formula	symmetry	case	functional	remark	result
ScNbO4 (scandium niobium oxide)	Cmmm	+0.75% [100] uniaxial strain	PBE	-	frequency of the lowest Γ-point optical mode (negative values denote imaginary frequencies) -141.2 cm⁻¹
CeNiSi2 (cerium nickel silicide)	Cmcm	-3% (001) biaxial strain	r2SCAN	-	D(E) averaged from about 0.2 eV below to about 0.2 eV above E_F 0.807 states/eV per atom
AlB5N6	P-6m2	at 2 GPa	CHGNet 0.3.0+D3(BJ) (machine-learned potential)	-	cell volume per atom 9 Å^3/atom
ordered Hf0.375Zr0.625N	P-6m2	P-6m2 chemical order, 38% hetero-pairs	PBEsol	doubtful: it includes the strain energy of another functional's geometry	formation enthalpy -2.1 eV/atom
PbB2GeO6	R-3	-	CHGNet 0.3.0 (machine-learned potential)	-	cell volume per atom 12 Å^3/atom
ordered Hf0.5Zr0.5CuSi2	P4mm	-2% (001) biaxial strain	PBE	-	strain component in the direction normal to (001) 2.031 %
Hf2Ni intermetallic	I4/mcm	-	r2SCAN	-	formation enthalpy -0.3 eV/atom
LaTi2NbO7 (lanthanum titanium niobium oxide)	Cmcm	-	PBE	-	formation enthalpy -2.9 eV/atom
ordered Hg0.5Mg0.5Se	P3m1	-	PBEsol	-	G_VRH 13.56 GPa; Hill-averaged Young's modulus 37.25 GPa; C11 69.84 GPa; C12 43.60 GPa; C13 34.85 GPa
macedonite (PbTiO3)	-	-	TPSS	doubtful: it includes the strain energy of another functional's geometry	total energy with respect to the Pm-3m structure -2.15 meV per atom
BaCaW2O8	I-4	at 10 GPa	LDA	doubtful	hole effective mass m_h* harmonically averaged over directions 1.748 m₀
ordered RbCl0.5Br0.5	P4mm	-	PBE	-	cell volume per atom 34 Å^3/atom
defect chalcopyrite CdAl2Te4	-	+1.5% (001) biaxial strain	LDA	-	strain component in the direction normal to (001) -1.724 %
MoSeTe	-	2D form	MS2	doubtful	D(E) averaged from about 0.2 eV below to about 0.2 eV above E_F 0.148 states/eV per atom
HfNbTi2O8	Pmmm	-1% biaxial strain in the (001) plane	SevenNet-0 (machine-learned potential)	-	strain energy per atom 3.364 meV per atom; average in-plane normal stress (+ tensile, − compressive) -4.735 GPa
GaAlO3	R3c	-	WC	-	CBM effective mass 0.33 m₀